First-principles data

TASK gives a near-interface Si dangling-bond defect backed by one N and two C at nitrided SiO2 on 4H-SiC(11-20) (depth 0.7 Å in 4H-SiC, interface 1) (remark: one site in one model; the same calculation in HSE06 failed its lab check) a defect level (+1/0) above E_V of 4H-SiC of 1.03 eV and a defect level (0/-1) above E_V of 4H-SiC of 2.59 eV.